First-principles data

When N on O's site next to interstitial H in bixbyite In2O3 (Ia-3) (charge +1, spin 1/2, about C1 symmetry, nucleus: O with 4 In at 2.12 to 2.23 Å, 2.89 Å from the atom with the most spin) is calculated with r2SCAN on HSE06 geometries (remark: this charge is never the stable one; in a test radical the isotropic part was over 25% off the all-electron value), the isotropic ¹⁷O HFCC is -9.17 MHz and the electron–nuclear dipolar coupling constant T for ¹⁷O (A∥ = A_iso + 2T) is -8.11 MHz.